Calculated properties

| formula | space group | theory | result |
|---|---|---|---|
| tetragonal Fr₂PoBr₄Cl₂ | I4/mmm | r2SCAN+rVV10 | formation energy per atom -1.43 eV atom⁻¹ |
| monoclinic FeCuAg₂F₇ | C2/c | r2SCAN+U | NN Cu–F separation 1.90 angstrom; NN Fe–F separation 1.90 angstrom; NN Ag–F separation 2.31 angstrom |
| tetragonal MoInOF₂ | P4/mmm | r2SCAN+U | pressure coefficient of the band gap dE_g/dP -6.3 meV/GPa; calculated volume deformation potential of the band gap aV 0.69 eV; calculated direct band gap deformation potential ∂Eg,dir/∂ln V 0.99 eV; fractional change in magnetic moment per fractional change in volume 0.18; B 109 GPa |
| rhombohedral CdAg₆F₁₂ | R-3 | r2SCAN meta-GGA | electric field gradient Vzz at Ag 10.3 ×10²¹ V/m²; ηQ(Ag) 0.50; electric field gradient Vzz at Cd 2.20 ×10²¹ V/m²; ηQ(Cd) 0.00 |